Calculated properties

Q: What does rev-vdW-DF2//r2SCAN+rVV10 give for the reaction Al* + 3 F* + SiBr4(g) → AlF2Br(g) + SiFBr3(g) at the added Al atom (originally bonded to 5 F) on α-AlF3(01-12) carrying one AlF3 adspecies (1.92 nm² supercell) (remark: r2SCAN+rVV10 missed its lab check on which materials etch)?
A: The overall reaction energy, normalised to the number of atoms removed is 2.62 eV.

Q: What does r2SCAN+rVV10 give for the etch reaction 1/2 Al2O3(s) + 3 H(Me2amd)(g) → Al(Me2amd)3(g) + 1.5 H2O(g) (Me2amd = N,N'-dimethylacetamidinate) of bulk crystalline Al2O3 [R-3c]?
A: The overall reaction energy, normalised to the number of atoms removed is 1.84 eV.